* clean (111) surface of aluminum, surface Al atom (bonded to H and 9 Al; 0.2 Å above the adsorbate-free surface's top heavy atom) beside the adsorbed product of the step NH3 → NH2* + H* (NH3 dissociates at a bond to H), adsorbed at an areal density of 0.91/nm²: r2SCAN+rVV10 (remark: the product may have lower forms) aluminum–hydrogen bond length 1.63 Å, min. Al-Al bond distance 2.75 Å, length of the longest aluminum–aluminum bond 3.01 Å